DFT results

When monoclinic Cd2HfO4 (C2/m) ((001) in-plane biaxial strain of +0.75%) is calculated with PET-MAD-S 1.6 (machine-learned potential), the atomic volume is 13.6 Å^3/atom.